compound	symmetry	system	functional	remark	result
Al3CuCa2	P63/mmc, No. 194	-	r²SCAN	-	highest phonon energy 42 meV
SrS3	Aea2	electrons	HSE06 + SOC	-	Seebeck coefficient at 900 K (doping 1e+18 per cm³) -731 μV/K; Seebeck coefficient at 900 K (doping 1e+19 per cm³) -532 μV/K; Seebeck coefficient at 900 K (doping 1e+20 per cm³) -336 μV/K; Seebeck coefficient at 900 K (doping 1e+21 per cm³) -154 μV/K
LaVO4	P21/c	at 600 K	r²SCAN	-	lattice thermal conductivity (a) 1.6 W/(m K); lattice thermal conductivity (b) 1.4 W/(m K); lattice thermal conductivity (c) 1.5 W/(m K)
laihunite (Fe3Si2O8)	-	-	r2SCAN+U	-	percent change of axes for 1 percent of volume (a) 0.43; percent change of axes for 1 percent of volume (b) 0.29; percent change of axes for 1 percent of volume (c) 0.27
LaTeF	P63/mmc, No. 194	-	HSE06 + SOC	-	undoped conductivity over relaxation time (a, 900 K) 0.00074 ×10¹⁸ per Ω m s; undoped conductivity over relaxation time (c, 900 K) 0.00074 ×10¹⁸ per Ω m s
La2HfO5	C2/c	electrons	r2SCAN + SOC	-	highest power factor over relaxation time (300 K) 4.1 ×10¹⁰ W/(m K² s); highest power factor over relaxation time (600 K) 10 ×10¹⁰ W/(m K² s); highest power factor over relaxation time (900 K) 16 ×10¹⁰ W/(m K² s)
TiLu2O5	Pnma, No. 62	temp. 600 K	r²SCAN	-	frequency below which heat is carried (50%) 55 cm-1; frequency below which heat is carried (90%) 226 cm-1
Ta2FeBa3O9	C2/m, No. 12	-	r2SCAN+U	has imaginary modes; without LO-TO splitting	highest zone-center phonon frequency 813 cm-1
BeZnGe2As4	I-4	-	r2SCAN + SOC	The undoped crystal's own electrons and holes change the coefficient by 10 μV/K or more up to 10¹⁸ per cm³ at 900 K, and the second set's often at heavier doping and lower temperature too. Those values hang on the gap, and on giving electrons and holes the same relaxation time. r2SCAN usually makes a gap too narrow. HSE06 gives these bands a gap of 1.20 eV	undoped Seebeck coefficient with scattering by density of states (600 K) -317 μV/K; undoped Seebeck coefficient with scattering by density of states (900 K) -163 μV/K
Ba2NBr	R-3m	-	r2SCAN+rVV10	-	nearest neighbours (Ba–N) 2.79 Å; nearest neighbours (Ba–Br) 3.43 Å
TlCsO2	R-3m, No. 166	-	r²SCAN	-	nearest neighbours (Tl–O) 2.35 Å; nearest neighbours (Cs–O) 3.01 Å
lithium barium orthosilicate	P63cm, No. 185	temp. 300 K	r²SCAN	-	lattice thermal conductivity 1.2 W/(m K); isotopically pure lattice thermal conductivity 1.2 W/(m K); lattice thermal conductivity in 100 nm grains 1.1 W/(m K); lattice thermal diffusivity 0.51 mm²/s; isochoric heat capacity 2.34 MJ/(m³ K); heat capacity weighted anharmonic linewidth percent of frequency 4.1
BaSrSe2O8	R-3, No. 148	p-type conduction	HSE06 + SOC	The holes are so heavy that they may hop rather than move in bands, which the calculation assumes	Seebeck coefficient at 300 K (doping 1e+18 per cm³) 742 μV/K; Seebeck coefficient at 300 K (doping 1e+19 per cm³) 544 μV/K; Seebeck coefficient at 300 K (doping 1e+20 per cm³) 350 μV/K; Seebeck coefficient at 300 K (doping 1e+21 per cm³) 179 μV/K
ZnHoCsSe3	Cmcm, No. 63	temp. 300 K	r2SCAN+rVV10	-	median free path (heat carriers) 16 nm; median speed (heat carriers) 1.5 km/s; median lifetime (heat carriers) 11 ps
ZrRhAs	F-43m	at 600 K	r²SCAN	-	frequency below which heat is carried in 100 nm grains (50%) 110 cm-1; frequency below which heat is carried in 100 nm grains (90%) 173 cm-1
ZnBe2Se3	Cc	-	r²SCAN	-	percent change of axes for 1 percent of volume (a) 0.33; percent change of axes for 1 percent of volume (b) 0.33; percent change of axes for 1 percent of volume (c) 0.34